Q: What does PBEsol on HSE06 geometries give for interstitial Sc in diamond cubic elemental silicon (charge +2, spin 1/2, about C3v symmetry, nucleus: Si with 4 Si at 2.35 Å, 5.97 Å from the atom with the most spin, mean of 3 alike)?
A: The integrated spin magnetization in the atom's Voronoi volume is 0.007 electrons.

Q: What does DD-PBE0 on HSE06 geometries give for a pair made of antisite Zn on the Ga sublattice and antisite Zn on the Ga sublattice in InGaZnO4 (indium gallium zinc oxide) (space group P2/m) (Ga and Zn ordered in rows, charge 0, spin 1, about C2h symmetry, nucleus: Zn with 4 O at 1.93 to 2.01 Å, part of the defect, 2.01 Å from the atom with the most spin, mean of 2 alike)?
A: The integrated spin magnetization in the atom's Voronoi volume is 0.018 electrons.

Q: What does r²SCAN on HSE06 geometries give for a lanthanum–oxygen divacancy in hexagonal lanthanum(III) oxide (charge -2, spin 1/2, on the O site with 4 La at a mean 2.39 Å, about Cs symmetry, nucleus: La with 6 O at 2.31 to 2.83 Å, with the most spin)?
A: The integrated spin magnetization in the atom's Voronoi volume is 0.218 electrons.

Task: estimate the PBEsol on HSE06 geometries result for interstitial W in monoclinic hafnium dioxide (space group P21/c) (charge -3, spin 1/2, about C1 symmetry, nucleus: W with 4 O at 2.09 to 2.23 Å and 6 Hf at 2.57 to 2.75 Å, part of the defect and with the most spin) (remark: this charge is never the stable one).
Answer: integrated spin magnetization in the atom's Voronoi volume 0.423 electrons

Q: What does HSE give for a W substitutional on Si in 4H-carborundum (4H polytype, charge 0, spin 1, on the quasi-cubic site of Si, about C3v symmetry, nucleus: W with 4 C at 2.02 to 2.07 Å, part of the defect and with the most spin)?
A: The integrated spin magnetization in the atom's Voronoi volume is 1.407 electrons, the s-orbital spin population in the atom's PAW sphere is 0.106 electrons, the atomic d spin population ρ_d (PAW sphere) is 1.283 electrons and the N_f↑ − N_f↓ in the atom's PAW sphere is -0.001 electrons.

Q: What does DD-PBE0 on HSE06 geometries give for Cu on Si's site in α-quartz SiO2 (space group P3221) (charge 0, spin 3/2, about C2 symmetry, nucleus: Si with 4 O at 1.61 to 1.63 Å, 3.11 Å from the atom with the most spin, mean of 2 alike, the higher in isotropic coupling's size of 2 such)?
A: The integrated spin magnetization in the atom's Voronoi volume is 0.003 electrons.

Task: estimate the PBEsol on HSE06 geometries result for an oxygen divacancy in ordered Hf0.5Zr0.5O2 (space group Pc) (polar orthorhombic phase, Hf and Zr in alternate (001) planes, charge -1, spin 1/2, on the O site with 2 Hf and 2 Zr at a mean 2.19 Å and the O site with 2 Hf and 2 Zr at a mean 2.19 Å, about C1 symmetry, nucleus: Hf with 7 O at 2.04 to 2.26 Å, 3.5 Å from the atom with the most spin) (remark: this charge is never the stable one).
Answer: integrated spin magnetization in the atom's Voronoi volume 0.014 electrons

Task: estimate the HSE result for an Al substitutional on Si in Si2N2O (disilicon dinitride oxide) (space group Cmc21) (charge 0, spin 1/2, about C1 symmetry, nucleus: Si with 1 O at 1.61 Å and 3 N at 1.71 to 1.76 Å, 1.76 Å from the atom with the most spin, mean of 2 alike).
Answer: integrated spin magnetization in the atom's Voronoi volume -0.003 electrons, s-orbital spin population in the atom's PAW sphere -0.003 electrons, p-orbital spin population in the atom's PAW sphere -0.008 electrons and atomic d spin population ρ_d (PAW sphere) 0.003 electrons

Q: What does PBEsol on HSE06 geometries give for a Cr substitutional on Si in β-trisilicon tetranitride (charge -1, spin 3/2, about Cs symmetry, nucleus: Si with 4 N at 1.68 to 1.74 Å, 3.1 Å from the atom with the most spin)?
A: The integrated spin magnetization in the atom's Voronoi volume is 0.016 electrons.

Task: estimate the PBEsol on HSE06 geometries result for a Ge vacancy in diamond-cubic germanium (space group Fd-3m) (at the measured lattice, charge -3, spin 1/2, about C1 symmetry, nucleus: Ge with 4 Ge at 2.45 to 2.48 Å, 7.53 Å from the atom with the most spin) (remark: probably depends on the cell's size; sensitive to the k-mesh).
Answer: integrated spin magnetization in the atom's Voronoi volume 0.026 electrons

Task: estimate the DD-PBE0 on HSE06 geometries result for a pair made of a Ge-site vacancy and interstitial F in zincblende Si0.5Ge0.5 (an ordered alloy, charge -2, spin 1/2, about Cs symmetry, nucleus: Si with 4 Ge at 2.40 to 2.42 Å, 6.27 Å from the atom with the most spin, mean of 2 alike).
Answer: integrated spin magnetization in the atom's Voronoi volume 0.017 electrons

Task: estimate the r²SCAN on HSE06 geometries result for antisite Si on the Hf sublattice in hafnon (hafnium(IV) silicate) (charge +2, spin 1, about C1 symmetry, nucleus: O with 1 Si at 1.64 Å and 2 Hf at 2.15 to 2.23 Å, 4.46 Å from the atom with the most spin) (remark: a lower, rearranged state exists).
Answer: integrated spin magnetization in the atom's Voronoi volume 0.120 electrons